Simulation summary

When Pb5S2SeTe2 (I4mm) (+0.8% biaxial strain in the (110) plane) is calculated with BLYP, the me* is 1.29 m_0.
When Ca2ZrO4 (I4/mmm) is calculated with LDA, the volume is 13.7 Å3/atom.
When Co3Pt2Cu (C2/m) (-2.25% biaxial strain in the (001) plane) is calculated with PBEsol+DMFT, the largest persistent d-electron local moment in the paramagnet is 1.210 μB, the largest instantaneous d-shell magnetic moment is 1.754 μB and the quasiparticle mass enhancement is 2.662.
We ran r2SCAN on Cr4CoNiB4 (Pmmm) (+2% biaxial strain in the (100) plane, other dimensions held) and found that its nearest-neighbor distance averaged over all atoms is 1.983 Å, its shortest Co–X distance (X in the first shell) is 2.013 Å and its longest Co–neighbour distance in the first coordination sphere is 2.013 Å.
When dimagnesium diphosphate (Mg2P2O7) (P2_1/c) is calculated with PBEsol+U, the mh* (harmonic average over directions) is 3.106 m_0.
We ran MS0 on Cs3Rb2AuBiSb (R3m) and found that its calculated minimum direct band gap is 1.375 eV.
When MgGeTeO6 (P312) (on the lattice of CdGeTeO6) is calculated with PBEsol, the incompressibility is 78 GPa.
We ran PBEsol on Zr4ZnCdO (P-1) and found that its ΔHf is -0.91 eV/atom.